{"formula": "MoO(NH2)Cl3* dissociation to MoOCl3* + NH2* on β-Mo2N(001) (Mo/N termination)", "xc": "harmonic transition-state theory on optB88-vdW//rev-vdW-DF2", "remark": "the same calculation in rev-vdW-DF2 missed its lab check on barriers", "log10 of the rate constant of the forward reaction in s⁻¹ at 200 °C": 4.4, "log10 of the rate constant of the forward reaction in s⁻¹ at 300 °C": 5.9, "log10 of the rate constant of the forward reaction in s⁻¹ at 400 °C": 7.0, "log10 of the backward rate constant in site⁻¹ s⁻¹ at 300 °C and unit coverages": 4.0}
{"formula": "Zn(C2H5)* + RuF5* → Zn(C2H5)F* + RuF4* on Ru(0001)", "xc": "harmonic transition-state theory on rev-vdW-DF2", "remark": "this method missed its lab check on barriers; further bonds break past the saddle", "log10 of the forward rate constant in s⁻¹ at 200 °C, per site at unit coverages": 12.0, "log10 of the forward rate constant in s⁻¹ at 300 °C, per site at unit coverages": 12.1, "log10 of the forward rate constant in s⁻¹ at 400 °C, per site at unit coverages": 12.2, "log10 of the backward rate constant in site⁻¹ s⁻¹ at 300 °C and unit coverages": 8.8}
{"formula": "the reaction NH3* + O* → NH2* + OH* on Al-terminated θ-CuAl2(001)", "xc": "harmonic transition-state theory on r²SCAN+rVV10//rev-vdW-DF2", "remark": "the same calculation in rev-vdW-DF2 missed its lab check on barriers", "log10 of the forward rate constant in s⁻¹ at 200 °C, per site at unit coverages": 4.4, "log10 of the forward rate constant in s⁻¹ at 300 °C, per site at unit coverages": 5.8, "log10 of the forward rate constant in s⁻¹ at 400 °C, per site at unit coverages": 6.8, "log10 of the backward rate constant in site⁻¹ s⁻¹ at 300 °C and unit coverages": 6.2}
{"formula": "Al(CH3)2* + MoCl5* → Al(CH3)2Cl* + MoCl4* on Mo(111)", "xc": "harmonic transition-state theory on rev-vdW-DF2", "remark": "this method missed its lab check on barriers; a lower minimum lies just before the saddle; no saddle was found on the path; further bonds break past the saddle", "log10 of the forward rate constant in s⁻¹ at 200 °C, per site at unit coverages": 13.0, "log10 of the forward rate constant in s⁻¹ at 300 °C, per site at unit coverages": 13.1, "log10 of the forward rate constant in s⁻¹ at 400 °C, per site at unit coverages": 13.1}
{"formula": "decomposition of adsorbed CHC to adsorbed CH and adsorbed atomic carbon on Al/Sc-terminated Al3Sc(111)", "xc": "harmonic transition-state theory on RPBE//rev-vdW-DF2", "log10 of the rate constant of the forward reaction in s⁻¹ at 200 °C": 0.5, "log10 of the rate constant of the forward reaction in s⁻¹ at 300 °C": 2.8, "log10 of the rate constant of the forward reaction in s⁻¹ at 400 °C": 4.3}
{"formula": "the reaction Ti(CH3CH(CH3)O)4* → Ti(CH3CH(CH3)O)3(CH3C(CH3)O)* + H* on N/Ti-terminated TiN(100)", "xc": "harmonic transition-state theory on optB88-vdW//rev-vdW-DF2", "remark": "the same calculation in rev-vdW-DF2 missed its lab check on barriers; the barrier may be too low, as DFT didn't follow the whole path", "log10 of the rate constant of the forward reaction in s⁻¹ at 200 °C": -5.0, "log10 of the rate constant of the forward reaction in s⁻¹ at 300 °C": -1.9, "log10 of the rate constant of the forward reaction in s⁻¹ at 400 °C": 0.3, "log10 of the backward rate constant in site⁻¹ s⁻¹ at 300 °C and unit coverages": 8.9, "reactive sticking coefficient at 300 °C (log10)": 0.0}
{"formula": "CHCHCHC* → CCHCHC* + H* on the Si/Ti-terminated C54-TiSi2(131) surface (lattice parameters a < b < c)", "xc": "harmonic transition-state theory on r²SCAN+rVV10//rev-vdW-DF2", "remark": "the same calculation in rev-vdW-DF2 missed its lab check on barriers", "log10 of the rate constant of the forward reaction in s⁻¹ at 200 °C": 2.3, "log10 of the rate constant of the forward reaction in s⁻¹ at 300 °C": 4.2, "log10 of the rate constant of the forward reaction in s⁻¹ at 400 °C": 5.5, "log10 of the backward rate constant in site⁻¹ s⁻¹ at 300 °C and unit coverages": 8.7}
{"formula": "the reaction Al(CH3CH(CH2)CH3)Cl2* → AlCl2* + CH3CH(CH2)CH3* on Al-terminated Al3Ti(110)", "xc": "harmonic transition-state theory on RPBE//rev-vdW-DF2", "remark": "the saddle has no imaginary mode on a rigid slab", "log10 of the rate constant of the forward reaction in s⁻¹ at 200 °C": 6.9, "log10 of the rate constant of the forward reaction in s⁻¹ at 300 °C": 7.8, "log10 of the rate constant of the forward reaction in s⁻¹ at 400 °C": 8.5, "log10 of the backward rate constant in site⁻¹ s⁻¹ at 300 °C and unit coverages": 8.5, "reactive sticking coefficient at 300 °C (log10)": -3.9}
{"formula": "the reaction MoOBr3* → MoOBr2* + Br* on Si-terminated Mo3Si(110)", "xc": "harmonic transition-state theory on rev-vdW-DF2", "remark": "this method missed its lab check on barriers; no saddle, as the path falls straight to the products", "log10 of the rate constant of the forward reaction in s⁻¹ at 200 °C": 12.7, "log10 of the rate constant of the forward reaction in s⁻¹ at 300 °C": 12.8, "log10 of the rate constant of the forward reaction in s⁻¹ at 400 °C": 12.8, "log10 of the backward rate constant in site⁻¹ s⁻¹ at 300 °C and unit coverages": 9.9}
{"formula": "AlCl2F* → AlCl2* + F* on Al/Co-terminated CoAl(110)", "xc": "harmonic transition-state theory on RPBE//rev-vdW-DF2", "remark": "no saddle was found on the path", "log10 of the rate constant of the forward reaction in s⁻¹ at 200 °C": 7.3, "log10 of the rate constant of the forward reaction in s⁻¹ at 300 °C": 8.5, "log10 of the rate constant of the forward reaction in s⁻¹ at 400 °C": 9.4, "log10 of the backward rate constant in site⁻¹ s⁻¹ at 300 °C and unit coverages": 13.0, "reactive sticking coefficient at 300 °C (log10)": -0.1}
{"formula": "reaction HiPr-amd* → iPr-amd* + H* on Ni-terminated δ-Ni2Si(100) (axes b < a < c)", "case": "HiPr-amd: N,N'-diisopropylacetamidine, iPr-amd: N,N'-diisopropylacetamidinate", "xc": "harmonic transition-state theory on r²SCAN+rVV10//rev-vdW-DF2", "remark": "the same calculation in rev-vdW-DF2 missed its lab check on barriers", "log10 of the rate constant of the forward reaction in s⁻¹ at 200 °C": 3.5, "log10 of the rate constant of the forward reaction in s⁻¹ at 300 °C": 5.2, "log10 of the rate constant of the forward reaction in s⁻¹ at 400 °C": 6.5, "log10 of the backward rate constant in site⁻¹ s⁻¹ at 300 °C and unit coverages": 4.0, "reactive sticking coefficient at 300 °C (log10)": 0.0}
{"formula": "reaction Ir(C2H4)2(Cp)* → Ir(C2H4)2* + (Cp)* on Ir(211)", "xc": "harmonic transition-state theory on r²SCAN+rVV10//rev-vdW-DF2", "remark": "the same calculation in rev-vdW-DF2 missed its lab check on barriers; it probably has a faster way to split; DFT didn't follow the whole path", "log10 of the rate constant of the forward reaction in s⁻¹ at 200 °C": 8.0, "log10 of the rate constant of the forward reaction in s⁻¹ at 300 °C": 8.9, "log10 of the rate constant of the forward reaction in s⁻¹ at 400 °C": 9.6, "log10 of the backward rate constant in site⁻¹ s⁻¹ at 300 °C and unit coverages": -11.8, "reactive sticking coefficient at 300 °C (log10)": 0.0}
{"formula": "SiHBr(a) → SiH(a) + Br(a) on the Si-terminated (10-12) face of TaSi2", "xc": "harmonic transition-state theory on RPBE//rev-vdW-DF2", "remark": "the surface itself rearranges", "log10 of the rate constant of the forward reaction in s⁻¹ at 200 °C": 6.2, "log10 of the rate constant of the forward reaction in s⁻¹ at 300 °C": 7.4, "log10 of the rate constant of the forward reaction in s⁻¹ at 400 °C": 8.2}
{"formula": "reaction CH3CH(CH3)NCHCNC(CH3)CH3* + O* → CH3CH(CH3)NCHCNC(CH2)CH3* + OH* on the Ni(111) surface", "xc": "harmonic transition-state theory on RPBE//rev-vdW-DF2", "log10 of the forward rate constant in s⁻¹ at 200 °C, per site at unit coverages": 2.3, "log10 of the forward rate constant in s⁻¹ at 300 °C, per site at unit coverages": 4.0, "log10 of the forward rate constant in s⁻¹ at 400 °C, per site at unit coverages": 5.2, "log10 of the backward rate constant in site⁻¹ s⁻¹ at 300 °C and unit coverages": 11.0}
{"formula": "reaction RhCl(PF3)2* + B* → Rh(PF3)2* + BCl* on the Rh(111) surface", "xc": "harmonic transition-state theory on rev-vdW-DF2", "remark": "this method missed its lab check on barriers", "log10 of the forward rate constant in s⁻¹ at 200 °C, per site at unit coverages": 8.7, "log10 of the forward rate constant in s⁻¹ at 300 °C, per site at unit coverages": 9.4, "log10 of the forward rate constant in s⁻¹ at 400 °C, per site at unit coverages": 9.9, "log10 of the backward rate constant in site⁻¹ s⁻¹ at 300 °C and unit coverages": 5.8}
{"formula": "breakup of surface-bound TaNBr into surface-bound TaBr and N fragments on (10-11)-oriented, N-terminated epsilon-phase TaN", "xc": "harmonic transition-state theory on optB88-vdW//rev-vdW-DF2", "remark": "the same calculation in rev-vdW-DF2 missed its lab check on barriers; the saddle has no imaginary mode on a rigid slab", "log10 of the rate constant of the forward reaction in s⁻¹ at 200 °C": -1.0, "log10 of the rate constant of the forward reaction in s⁻¹ at 300 °C": 1.4, "log10 of the rate constant of the forward reaction in s⁻¹ at 400 °C": 3.2, "log10 of the backward rate constant in site⁻¹ s⁻¹ at 300 °C and unit coverages": 8.9}
{"formula": "surface reaction PO(ads) → O(ads) + P(ads) on Si-terminated NiSi2(111)", "xc": "harmonic transition-state theory on rev-vdW-DF2", "remark": "this method missed its lab check on barriers", "log10 of the rate constant of the forward reaction in s⁻¹ at 200 °C": 5.0, "log10 of the rate constant of the forward reaction in s⁻¹ at 300 °C": 6.5, "log10 of the rate constant of the forward reaction in s⁻¹ at 400 °C": 7.5, "log10 of the backward rate constant in site⁻¹ s⁻¹ at 300 °C and unit coverages": 7.1}
{"formula": "dissociation of SiHBr2* into SiHBr* and Br* on the Si-terminated TiSi(210) surface (lattice parameters b < c < a)", "xc": "harmonic transition-state theory on rev-vdW-DF2", "remark": "this method missed its lab check on barriers", "log10 of the rate constant of the forward reaction in s⁻¹ at 200 °C": 11.8, "log10 of the rate constant of the forward reaction in s⁻¹ at 300 °C": 12.0, "log10 of the rate constant of the forward reaction in s⁻¹ at 400 °C": 12.1, "log10 of the backward rate constant in site⁻¹ s⁻¹ at 300 °C and unit coverages": 10.9}
{"formula": "SiCl3I(a) → SiCl3(a) + I(a) on the Si-terminated (112) face of the tetragonal polymorph of MoSi2", "xc": "harmonic transition-state theory on rev-vdW-DF2", "remark": "this method missed its lab check on barriers", "log10 of the rate constant of the forward reaction in s⁻¹ at 200 °C": 8.5, "log10 of the rate constant of the forward reaction in s⁻¹ at 300 °C": 9.2, "log10 of the rate constant of the forward reaction in s⁻¹ at 400 °C": 9.7, "log10 of the backward rate constant in site⁻¹ s⁻¹ at 300 °C and unit coverages": -4.7, "reactive sticking coefficient at 300 °C (log10)": -3.3}
{"formula": "SiCl3CH2CHCH2* → SiCl2CH2CHCH2* + Cl* on Co/Si-terminated CoSi(100)", "xc": "harmonic transition-state theory on rev-vdW-DF2", "remark": "this method missed its lab check on barriers; an adsorbed state has a lower form, perhaps behind a barrier; DFT didn't follow the whole path", "log10 of the rate constant of the forward reaction in s⁻¹ at 200 °C": 9.6, "log10 of the rate constant of the forward reaction in s⁻¹ at 300 °C": 10.0, "log10 of the rate constant of the forward reaction in s⁻¹ at 400 °C": 10.3}
{"formula": "CoO(acac)(a) → CoO(a) + acac(a) on cobalt(0001)", "case": "acac: acetylacetonate", "xc": "harmonic transition-state theory on rev-vdW-DF2", "remark": "this method missed its lab check on barriers; the saddle has no imaginary mode on a rigid slab", "log10 of the rate constant of the forward reaction in s⁻¹ at 200 °C": 3.7, "log10 of the rate constant of the forward reaction in s⁻¹ at 300 °C": 5.0, "log10 of the rate constant of the forward reaction in s⁻¹ at 400 °C": 6.0, "log10 of the backward rate constant in site⁻¹ s⁻¹ at 300 °C and unit coverages": 9.5}
{"formula": "CCCCC(a) → CCC(a) + C2(a), NiAl(110), Al/Ni termination", "xc": "harmonic transition-state theory on RPBE//rev-vdW-DF2", "log10 of the rate constant of the forward reaction in s⁻¹ at 200 °C": -2.9, "log10 of the rate constant of the forward reaction in s⁻¹ at 300 °C": -0.3, "log10 of the rate constant of the forward reaction in s⁻¹ at 400 °C": 1.5, "log10 of the backward rate constant in site⁻¹ s⁻¹ at 300 °C and unit coverages": 3.5}
{"formula": "the reaction CH3OH* → CH3* + OH* on Si-terminated IrSi(011) (axes b < a < c)", "xc": "harmonic transition-state theory on optB88-vdW//rev-vdW-DF2", "remark": "the same calculation in rev-vdW-DF2 missed its lab check on barriers", "log10 of the rate constant of the forward reaction in s⁻¹ at 200 °C": 3.4, "log10 of the rate constant of the forward reaction in s⁻¹ at 300 °C": 5.1, "log10 of the rate constant of the forward reaction in s⁻¹ at 400 °C": 6.4, "log10 of the backward rate constant in site⁻¹ s⁻¹ at 300 °C and unit coverages": -11.2, "reactive sticking coefficient at 300 °C (log10)": -3.4}
{"formula": "RuO4(a) → RuO3(a) + O(a) on the Al-terminated (100) face of RuAl", "xc": "harmonic transition-state theory on r²SCAN+rVV10//rev-vdW-DF2", "remark": "the same calculation in rev-vdW-DF2 missed its lab check on barriers; the surface itself rearranges; the barrier may be too low, as DFT didn't follow the whole path", "log10 of the rate constant of the forward reaction in s⁻¹ at 200 °C": 5.3, "log10 of the rate constant of the forward reaction in s⁻¹ at 300 °C": 6.7, "log10 of the rate constant of the forward reaction in s⁻¹ at 400 °C": 7.7}
{"formula": "the reaction CH2CCCCH2* → CH2CCCCH* + H* on Co/Si-terminated CoSi2(110)", "xc": "harmonic transition-state theory on rev-vdW-DF2", "remark": "this method missed its lab check on barriers", "log10 of the rate constant of the forward reaction in s⁻¹ at 200 °C": 7.4, "log10 of the rate constant of the forward reaction in s⁻¹ at 300 °C": 8.4, "log10 of the rate constant of the forward reaction in s⁻¹ at 400 °C": 9.0, "log10 of the backward rate constant in site⁻¹ s⁻¹ at 300 °C and unit coverages": 9.4, "reactive sticking coefficient at 300 °C (log10)": 0.0}
{"formula": "CH3CH2CH2CH(ads) → CH3CH2CH2C(ads) + H(ads) on NiSi(010) (Ni/Si termination, b < a < c)", "xc": "harmonic transition-state theory on optB88-vdW//rev-vdW-DF2", "remark": "the same calculation in rev-vdW-DF2 missed its lab check on barriers", "log10 of the rate constant of the forward reaction in s⁻¹ at 200 °C": 4.5, "log10 of the rate constant of the forward reaction in s⁻¹ at 300 °C": 6.0, "log10 of the rate constant of the forward reaction in s⁻¹ at 400 °C": 7.1, "log10 of the backward rate constant in site⁻¹ s⁻¹ at 300 °C and unit coverages": 7.1}
{"formula": "reaction Rh(CH3NC(CH2)NCH3)(CO)2* → Rh(CO)2* + CH3NC(CH2)NCH3* on Si-terminated MnP-type RhSi(011) (axes b < a < c)", "xc": "harmonic transition-state theory on rev-vdW-DF2", "remark": "this method missed its lab check on barriers", "log10 of the rate constant of the forward reaction in s⁻¹ at 200 °C": 10.0, "log10 of the rate constant of the forward reaction in s⁻¹ at 300 °C": 10.5, "log10 of the rate constant of the forward reaction in s⁻¹ at 400 °C": 11.0, "log10 of the backward rate constant in site⁻¹ s⁻¹ at 300 °C and unit coverages": 7.6}
{"formula": "transfer of one N(CH3)2 group from adsorbed Nb(N(CH3)2)3 to the Si-terminated NbSi2(10-12) surface to leave adsorbed Nb(N(CH3)2)2", "xc": "harmonic transition-state theory on r²SCAN+rVV10//rev-vdW-DF2", "remark": "the same calculation in rev-vdW-DF2 missed its lab check on barriers; the surface itself rearranges; the barrier may be too low, as DFT didn't follow the whole path", "log10 of the rate constant of the forward reaction in s⁻¹ at 200 °C": 3.0, "log10 of the rate constant of the forward reaction in s⁻¹ at 300 °C": 4.7, "log10 of the rate constant of the forward reaction in s⁻¹ at 400 °C": 6.0, "log10 of the backward rate constant in site⁻¹ s⁻¹ at 300 °C and unit coverages": 1.2}
{"formula": "CH3C(O)CHCCH2* → CH3C(O)CHCCH* + H* on Al/Ir-terminated IrAl(110)", "xc": "harmonic transition-state theory on optB88-vdW//rev-vdW-DF2", "remark": "the same calculation in rev-vdW-DF2 missed its lab check on barriers", "log10 of the rate constant of the forward reaction in s⁻¹ at 200 °C": 7.6, "log10 of the rate constant of the forward reaction in s⁻¹ at 300 °C": 8.5, "log10 of the rate constant of the forward reaction in s⁻¹ at 400 °C": 9.2, "log10 of the backward rate constant in site⁻¹ s⁻¹ at 300 °C and unit coverages": 3.4, "reactive sticking coefficient at 300 °C (log10)": 0.0}
{"formula": "CH2OH* → HCHO* + H* step on ruthenium/silicon-terminated CsCl-type RuSi(110)", "xc": "harmonic transition-state theory on r²SCAN+rVV10//rev-vdW-DF2", "remark": "the same calculation in rev-vdW-DF2 missed its lab check on barriers", "log10 of the rate constant of the forward reaction in s⁻¹ at 200 °C": 6.2, "log10 of the rate constant of the forward reaction in s⁻¹ at 300 °C": 7.3, "log10 of the rate constant of the forward reaction in s⁻¹ at 400 °C": 8.1, "log10 of the backward rate constant in site⁻¹ s⁻¹ at 300 °C and unit coverages": 5.1}
{"formula": "the reaction Al(CH3CH(CH2)CH3)(acac)* → Al(CH3CH(CH2)CH3)* + acac* on Al/Rh-terminated RhAl(110)", "case": "acac: acetylacetonate", "xc": "harmonic transition-state theory on r²SCAN+rVV10//rev-vdW-DF2", "remark": "the same calculation in rev-vdW-DF2 missed its lab check on barriers; no saddle was found on the path", "log10 of the rate constant of the forward reaction in s⁻¹ at 200 °C": -0.5, "log10 of the rate constant of the forward reaction in s⁻¹ at 300 °C": 2.2, "log10 of the rate constant of the forward reaction in s⁻¹ at 400 °C": 4.0, "log10 of the backward rate constant in site⁻¹ s⁻¹ at 300 °C and unit coverages": 9.4}
{"formula": "reaction CNH* → CN* + H* on Si-terminated ZrSi2(021) (axes c < a < b)", "xc": "harmonic transition-state theory on rev-vdW-DF2", "remark": "this method missed its lab check on barriers", "log10 of the rate constant of the forward reaction in s⁻¹ at 200 °C": 7.5, "log10 of the rate constant of the forward reaction in s⁻¹ at 300 °C": 8.7, "log10 of the rate constant of the forward reaction in s⁻¹ at 400 °C": 9.5, "log10 of the backward rate constant in site⁻¹ s⁻¹ at 300 °C and unit coverages": 2.8}